Calculated properties

Formula; Symmetry; Case; Method; Remark; Result
gaseous VCl2(OtBu); -; name: (tert-butoxo)dichlorovanadium; ωB97M-V//ωB97X-D3(BJ); not checked against measurements; adiabatic IE 8.37 eV
β-Si3N4(0001) covered with NH2 (6.0 nm⁻²) and NH (6.0 nm⁻²); -; band of the N-H stretch of weakly hydrogen-bonded NH bonded to two Si (2 modes per cell) at the reacting site before the step N-H* + B2H6 → N-B2H5* + H2, cell area 1.5 nm²; GGA-PBEsol; -; d_avg of the bonds involved in the stretching mode 1.040 angstrom
Al-site Mn in the Σ5 (210)/[001] symmetric tilt GB of NiAl with the CsCl structure; -; 5.45 at/nm² of solute; r2SCAN + Landauer transport; "this method missed its lab check on pure metals' clean boundaries; what a magnetic solute adds depends strongly on the functional; may not be converged"; "specific resistance, ↑ spin channel only 1.95 fΩ m²; AR_↓ 2.43 fΩ m²"
β-Ga2O3; C2/m; beryllium–zirconium complex (BeGa–ZrGa), charge +1, spin 1/2, on the Ga site with 4 O at a mean 1.84 Å and the Ga site with 6 O at a mean 2.00 Å, about C1 symmetry, nucleus: Ga with 6 O at 1.92 to 2.11 Å, 2.11 Å from the atom with the most spin; HSE; the isotropic part lacks core polarization; "⁶⁹Ga principal hyperfine coupling constant (smallest in magnitude) -45.0 MHz; intermediate-magnitude principal value of the ⁶⁹Ga hyperfine tensor -45.3 MHz; ⁶⁹Ga principal hyperfine coupling constant (largest in magnitude) -47.6 MHz"
clean GaN(10-10); -; "surface Ga atom (bonded to 3 N, and to O of the adsorbate; 0.1 Å below the adsorbate-free surface's top heavy atom) beside intact adsorbed MeOH, surface coverage 1.01 nm⁻²"; r2SCAN on r2SCAN+rVV10 geometries; at best metastable, as a reacted form is lower; "net Bader charge of the gallium atom in the ground state 1.63 e; Bader charge on Ga in the core-hole state, including the charge of the hole 1.96 e"
Nb at the coincidence-site interface formed by Ru(0001) and low (α) quartz SiO2(0001) with O termination; -; 1 solute per 0.82 nm², 13:4 surface unit cell match, twist angle 13.9°, SiO2 strain -0.9% and -0.9%; RPBE; "not checked against measurements; an idealized interface, with no sites tried inside the SiO2; may depend strongly on the coverage"; segregation energy at the preferred site with respect to the substitutional position in bulk Ru (negative = exothermic) -2.00 eV
outdiffusion of carbon at the ScSi(010) surface with Sc termination; -; axes c < a < b, 1.7 C atoms/nm², from its most stable site 2.15 to 4.3 Å deep to that up to 2.15 Å deep; BEEF-vdW on rescaled rev-vdW-DF2 geometries; "not checked against measurements; run without spin, though it may be magnetic"; overall electronic energy barrier (w/o ZPVE) 1.53 eV
the aqueous cleavage of the Si-Ge bond of SiH2(OH)-GeH3 (a cluster model of SiGe) by NH2O⁻; -; 3 further explicit waters, etchant at 1 mol/L, associative path; ωB97M-V/SMD//B3LYP-D4; this method missed its lab check; "Eel(reactant complex) − Eel(separated reactants) -77.6 kJ/mol; electronic energy of TS1 (Si–O bond formation and H transfer) relative to the separated reactants -50.6 kJ/mol; electronic energy of formation of the first intermediate (adduct) from the isolated reactants -76.9 kJ/mol; ΔE_elec of the Si–Ge bond-breaking transition state TS2 vs. separated reactants -67.5 kJ/mol; ΔE_elec of INT2 (bond broken, new group on the center) vs. separated reactants -88.0 kJ/mol; electronic energy change from the separated reactants to transition state 3 (hydrogen transfer) -64.6 kJ/mol"
Pt at the Cu/TiN coincidence phase boundary with (111) planes facing each other and Ti-terminated TiN; -; 1 solute per 0.66 nm², 4:3 surface unit cell match, twist angle 30°, TiN strain -2.4% and -2.4%; r²SCAN; "this method missed its lab check; an idealized interface, with no sites tried inside the TiN; the conductor would break within itself first"; "Rice-Wang change in work of separation per solute atom, solute on the Cu fracture surface (negative if embrittling) 0.32 eV; areal change in interface separation energy caused by the solute, solute left on the Cu surface 0.08 J m-2"
monoclinic InGaZnO4; P2/m; substitutional osmium impurity at the gallium site (OsGa), Ga and Zn ordered in rows, charge 0, spin 3/2, about Cs symmetry, nucleus: Ga with 5 O at 1.92 to 2.00 Å, 3.19 Å from the atom with the most spin; r2SCAN on HSE06 geometries; "the isotropic part lacks core polarization; in a test radical the isotropic part was over 25% off the all-electron value"; "A_iso(⁶⁹Ga) -24.4 MHz; dipolar hyperfine coupling T(⁶⁹Ga) (A∥ = A_iso + 2T) 0.34 MHz"
amorphous In-Ga-Zn-O (In:Ga:Zn = 1:2:1); -; "In atom (bonded to 6 O; 3.60 Å from the defect) at interstitial H (charge -1; as H on metal; nearest metals In at 1.7 Å, Ga at 2.5 Å, Ga at 3.1 Å, Ga at 3.1 Å and In at 3.2 Å)"; r²SCAN; "such values missed their lab check, which had only other elements; a learned potential made the glass; usually not the lowest form at this charge"; "¹¹⁵In NQCC (C_Q) 245 MHz; asymmetry parameter of the nuclear quadrupole interaction 0.58"
hexagonal NbB2; P6/mmm; vacancy-assisted indium migration, substitutional on the Nb site, paired with V_Nb; optB86b-vdW on r2SCAN geometries; "not checked against measurements; activation energies built on it missed their lab check"; "activation energy for migration within the (001) plane 5.53 eV; upper bound on the migration barrier for three-dimensional diffusion 8.17 eV; highest saddle-point energy for solute jumps, relative to the most stable solute–vacancy pair 0.84 eV"
aqueous oxidation of the Si-P bond of SiH2(OH)-PH2 (a cluster model of phosphorus-doped silicon) by H2SO5; -; 1 mol dm⁻³ preassociated etchant, 3 further water molecules treated explicitly, oxidation in more than one elementary step; LC-ωPBE-D3(BJ)/SMD//B3LYP-D4; this method missed its lab check; "free energy of the pre-reaction complex with respect to the isolated reactants at 25 °C 15.7 kJ/mol; Gibbs energy of the first transition state relative to the separated reactants (P-O forms, O-O breaks and H transfer, 25 °C) 101.3 kJ/mol; Gibbs energy of the first intermediate relative to the separated reactants (with the bond whole after the oxidant has split, 25 °C) -330.6 kJ/mol; Gibbs energy of the second intermediate relative to the separated reactants (with the bond whole after the oxidant has split, 25 °C) -343.6 kJ/mol; Gibbs free energy of TS3 (Si–O bond formation with H transfer) relative to the separated reactants at 25 °C -330.7 kJ/mol; Gibbs energy of the third intermediate relative to the separated reactants (adduct after the oxidant has split, 25 °C) -353.5 kJ/mol"
the reaction CH3CH2OH* → CH2CH2OH* + H* on Mo(110) precovered with 1.7 C6H6 per nm²; -; 1.75 nm² cell; RPBE//rev-vdW-DF2; any barrier to entering the layer is left out; transition-state energy relative to the gas-phase reactant 1.05 eV
ZrO2(-111) (monoclinic, hydroxylated, 2.3 terminal OH + 2.3 bridging OH + 2.3 H2O per nm²); -; "C atom (in C2H6In; bonded to 3 H and In; one of 2 alike) of the adsorbed product of the step O-H* + InMe3 → O-InMe2* + CH4, surface coverage 0.75 nm⁻²"; r2SCAN ΔSCF on r2SCAN+rVV10 geometries; "not checked against measurements; the product may have lower forms"; "C 1s CLS (ref.: C bonded to 3 H and In in InMe3 gas) -0.61 eV; initial-state part of the C 1s shift relative to C bonded to 3 H and In in gaseous InMe3 0.28 eV; final-state contribution to the C 1s core-level shift vs. C bonded to 3 H and In in gas-phase InMe3 -0.89 eV"
oxidative addition reaction Rh(CH2CHCH2)(CO)2 + SiH4 → RhH(CH2CHCH2)(SiH3)(CO)2 in the gas phase; -; -; transition-state theory with Eckart tunneling on ωB97M-V//ωB97X-D3(BJ); "this method missed its lab check on rates; a lower saddle may exist; part of the path wasn't followed, so the barrier may be higher; may be far slower at low pressure"; "log10 of the reaction efficiency k/k_coll at 100 °C in the high-pressure limit -5.8; log10 of the reaction efficiency k/k_coll at 200 °C in the high-pressure limit -5.5; log10 of the reaction efficiency k/k_coll at 300 °C in the high-pressure limit -5.3; log10 of the reaction efficiency k/k_coll at 400 °C in the high-pressure limit -5.1"
reaction Ru(Me-amd)2(CO)2* → Ru(Me-amd)(CO)2* + Me-amd* on Ru(10-15) precovered with 5.9 NH per nm²; -; 1.69 nm² cell, Me-amd: N,N'-dimethylacetamidinate; rev-vdW-DF2; "this method missed its lab check on clean surfaces' barriers; the layer rearranges into a higher form than its reference, and a lower one may exist; the search may have missed a lower arrangement of the layer"; "ETS − EIS, with the adsorbed reactant as initial state 0.31 eV; transition-state energy relative to the gas-phase reactant -2.58 eV; ΔEa,app (covered − clean), with gas-phase reference states 2.95 eV"
otherwise clean Si(001)-2×1; -; band of the antisymmetric Si-H stretch of SiH2 bonded to two Ge (one mode per cell) at the reacting site before the step SiH2* → SiH* + H* (bridging neighbouring atoms of two dimers in one row (Ge and Ge)), 2.4 nm² cell; r2SCAN+rVV10; -; "harmonic vibrational wavenumber ν̃ 2184 1/cm; anharmonic frequency (Morse estimate) 2104 1/cm; harmonic freq. (deuterated, H → D) 1580 1/cm"
hexagonal Co; P6_3/mmc; (0001) cleavage with He occupying interstitial sites on the fracture plane, He areal density 4.78 nm⁻², i.e. 1 per 4 in-plane primitive cells, uncharged cell, interlayer spacing 1.98 Å at the cut; GGA-PBEsol; -; "unrelaxed E_sep (opening δ = 2.2 Å) 3.270 J m-2; rigid separation energy in the large-separation limit 3.546 J m-2"
hydroxylated (101) face of α-cristobalite SiO2 with 4.9 OH nm⁻² present as single silanols; -; band of the symmetric C-H stretch of CH3 bonded to Si (3 modes per cell) at the reacting site before the step O-SiMe3* + BCl3 → O-BCl2* + SiMe3Cl (earlier: SiMe3(NMe2) binds at O-H and loses NMe2 as HNMe2), cell area 1.6 nm²; GGA-PBEsol; -; d_avg of the bonds involved in the stretching mode 1.104 angstrom
indium replacing one molybdenum atom 2.4 Å beneath the silicon-terminated (10-11) face of hexagonal MoSi2; -; -; rev-vdW-DF2; "this method missed its lab check on pure metals; metastable, as a structure with a displaced host atom lies over 1 eV lower"; "E_form(In_Mo) with respect to InH3(g) − 3/2 H2(g) and solid Mo 1.86 eV; segregation energy relative to the equivalent site 4.6 Å below the surface (negative if this site is favored) -0.60 eV"
rutile TiO2; -; substitutional magnesium impurity at the titanium site (MgTi), total spin moment of 1 μB in the -1 charge state and 0 μB in the -2 charge state; HSE; "one charge is never the lowest (negative U); depends on the cell's size; the host itself traps this carrier about as well"; "(-/2-) double acceptor level above the valence band 0.31 eV; (-/2-) double acceptor level below the conduction band 3.11 eV"
diamond (C); -; substitutional silver dopant (AgC), charge -2, spin 1/2, about Cs symmetry, nucleus: Ag with 12 C at 1.90 to 2.59 Å, part of the defect, 1.91 Å from the atom with the most spin; HSE; -; "local spin population from Voronoi analysis 0.228 electrons; net s-electron spin within the atom's projector augmented-wave sphere -0.003 electrons; local p-channel spin population (PAW-sphere projection) 0.046 electrons; integrated d spin density inside the atomic PAW sphere 0.150 electrons; f-orbital spin population in the atom's PAW sphere 0.002 electrons"
W(110)-(2×1) with 0.5 ML of O in threefold hollow sites; -; Cl atom (bonded to 3 W of the surface) of reacted HfCl4 (split into Cl3Hf (on O and W) and Cl (on W)), surface coverage 0.88 nm⁻²; PBEsol ΔSCF on r2SCAN+rVV10 geometries; "not checked against measurements; other products may be lower"; Cl 2p3/2 binding energy shift relative to Cl bonded to Hf in gas-phase HfCl4 (work function of the adsorbate-free surface added) -1.65 eV
amorphous In-Ga oxide (In:Ga = 1:5); -; "Ga atom (bonded to 5 O; 3.98 Å from the defect) at interstitial H (charge +1; as a hydroxyl; nearest metals Ga at 2.4 Å, Ga at 2.5 Å, Ga at 2.9 Å, In at 3.0 Å and Ga at 3.1 Å)"; HSE06 on r2SCAN geometries; "such values missed their lab check; a learned potential made the glass; includes a lasting rearrangement of the glass"; ⁷¹Ga quadrupolar coupling constant C_Q -16.7 MHz
Pd_Zr in a-Zr41Si11N48; -; mean across local environments, one per site; r²SCAN; "not checked against measurements; a learned potential made the glass; some hops differ from the host atom's; some hops don't start from their lowest state; sites were chosen for an easy hop of the host's atom"; Eb(solute–V_Zr), neighbouring pair, positive for attraction -0.89 eV
orthorhombic HfO2 (Pca21, No. 29) with 12.5% of its cations replaced by Y, one (001) cation plane being filled before the adjacent one is started, and 3.12% of its O sites left vacant to balance the charge; -; homogeneous switching, Pca2_1 → Pbcm → Pca2_1 with O crossing the cation planes, stress-free Hf28Y4O62 cell; HSE06 on r2SCAN+rVV10 geometries; "a more distorted form of the stress-free polar phase is lower; includes an atom's hop to another site"; calculated energy band gap (at the transition state) 4.97 eV
gaseous Ni(CO)3(thf); -; name: tricarbonyl(tetrahydrofuran)nickel; binary-encounter-Bethe (BEB) theory on G0W0 levels//ωB97X-D3(BJ); not checked against measurements; "maximum of the total ionization cross section σ_ion(E) for electron collisions 25.9 Å²; electron kinetic energy at the ionisation cross-section peak (E_peak) 91 eV"
pseudomorphic Si0.5Ge0.5/Si(001); -; "Ge atom (bonded to 2 Si at 2.38 to 2.40 Å and 2 Ge at 2.42 to 2.45 Å; 3.8 Å from the defect's centre; 2.1 Å into the Si0.5Ge0.5 from the interface) at a Ge vacancy (charge -1; spin moment 1 μB; 4.9 Å into the Si0.5Ge0.5 from the interface) in a stack"; PBEsol ΔSCF on HSE06 geometries; "atoms' shifts narrowly missed their lab check; one small model of the interface"; "initial-state part of the defect-induced Ge 2p BE shift (same atom, with vs. without the defect) -0.19 eV; core-hole screening contribution to the Ge 2p shift with respect to the same atom in the absence of the defect -0.07 eV"
gas-phase reaction WOF4 + CH3CH(CH3)OH → WO(CH3CH(CH3)O)F3 + HF; -; -; ωB97M-V//ωB97X-D3(BJ); "this method missed its lab check on activation energies; the saddle lies below the separated products"; enthalpy barrier at 298 K with respect to the free reactants on the singlet potential energy surface -10.7 kJ/mol
tetragonal WSi2; I4/mmm; substitutional palladium impurity at the tungsten site (PdW); r²SCAN; "not checked against measurements; may not be converged with the cell's size"; heat of solution of palladium (references: bulk Pd and bulk W) 2.08 eV
indium zinc oxide (amorphous, 1 In per 5 Zn); -; "O atom (bonded to 1 In and 3 Zn; 3.15 Å from the defect) at an O vacancy with one H 2.7 Å away (charge -1; as H on metal; the missing O was bonded to 4 Zn; the metals nearest to the vacant site are Zn at 1.6 Å, Zn at 1.7 Å, Zn at 1.7 Å, Zn at 2.8 Å and Zn at 3.1 Å)"; r²SCAN; "such values missed their lab check; a learned potential made the glass; metals trap two of the electrons, and in HSE06 such forms are almost never as stable as charge +1"; "¹⁷O quadrupolar coupling constant C_Q 1.26 MHz; asymmetry parameter of the nuclear quadrupole interaction 0.87"